DFT results

MgBe2P2 (space group P-3m1) was studied in PBEsol, where its ΔHf equals -0.49 eV/atom.

ScTiMo4 (space group F-43m) was studied in HSE06, where its calculated energy band gap equals 0.00 eV.